compound & symmetry & theory & N$_{v}$*K* (holes, G_0W_0) & G0W0 hole effective mass along the lightest direction [m_e] & G0W0 hole effective mass along the heaviest direction [m_e] & assured hole complexity factor (G0W0) & assured m*$_{DOS}$,h (G₀W₀) [m_e] \\
\hline
MgGa$_{2}$SnAs$_{4}$ (magnesium gallium tin arsenide) & I$\bar{4}$2m, No. 121 & G0W0@r2SCAN & 1.1 & 0.46 & 0.49 & 1.1 & 0.50 \\
Ag2BeSnS4 & I-42m & G0W0@r2SCAN & 2.2 & 0.70 & 0.92 & 2.1 & 1.35 \\
half-Heusler SnNiZr & F$\bar{4}$3m, No. 216 & G0W0@r2SCAN & 5.5 & 1.10 & 1.10 & 5.5 & 3.41 \\
rhombohedral LaAlO3 & R-3c & G0W0@r2SCAN & 7.1 & 1.54 & 1.74 & 3.5 & 5.04 \\
zircon-type HfSiO$_{4}$ & - & G0W0@r2SCAN & 1.9 & 1.87 & 5.60 & 1.8 & 3.13 \\
ordered Rb$_{1.5}$Na$_{0.5}$Te & Ibam, No. 72 & G0W0@r2SCAN & 1.2 & 4.26 & 34.8 & 1.2 & 7.86 \\
BeTe & F-43m & G0W0@r2SCAN & 2.2 & 0.36 & 0.36 & 2.2 & 0.60 \\
BaS$_{3}$ (barium sulfide) & P$\bar{4}$2$_{1}$m, No. 113 & G0W0@r2SCAN & 0.9 & 1.43 & 1.91 & 0.9 & 1.64 \\
Ga2GeSe & I-42d & G0W0@r2SCAN & 1.8 & 0.60 & 0.62 & 1.8 & 0.89 \\
Na2MgGeO4 & Pc & G0W0@r2SCAN & 1.2 & 3.84 & 11.07 & 1.2 & 5.22 \\
Ti3SnO8 & P2 & G0W0@r2SCAN & 1.8 & 1.34 & 5.84 & 1.7 & 3.13 \\